Computed values

According to DFT (r2SCAN), HfZrNbTe6 (space group P3m1) has an electronic DOS in a window of about ±0.2 eV centered on the Fermi energy of 0.424 states/eV per atom.

According to r2SCAN+rVV10, AuPt3 (space group Pmmm) has an electronic DOS in a window of about ±0.2 eV centered on the Fermi energy of 1.276 states/eV per atom and a mean Fermi speed of 3.394 10⁵ m/s.

According to hybrid DFT (HSE06), C4 Mo1 Si2 Ti1 (space group P3m1, #156) (at 8 gigapascals) has an electronic DOS in a window of about ±0.2 eV centered on the Fermi energy of 0.134 states/eV per atom.

According to HISS, Ba2 O8 Sn3 (space group C2/m, #12) (+1.5% biaxial strain in (001), no Poisson relaxation) has a calculated energy band gap of 4.78 eV.

At the DFT-PBEsol level, Bi1 Ge2 Sb1 Se5 (space group Cm, #8) shows a lowest zone-center optical phonon frequency (negative if imaginary) of -37.22 cm⁻¹.

According to DFT (r2SCAN), Li2 Pb1 Ra1 Se4 (space group I-42m, #121) has a formation energy of -1.23 eV atom⁻¹.

According to DFT-PBEsol, YInSc2Te2 (space group P4mm) (-0.8% biaxial strain in the (001) plane) has a calculated energy band gap of 0.00 eV.

According to PET-OMat-S (machine-learned potential), Br1 Cl5 Cs2 Ge1 (space group I4mm, #107) ([110] axis strained uniaxially by +0.8%) (remark: without LO-TO splitting) has a top zone-centre optical mode of 280 cm⁻¹.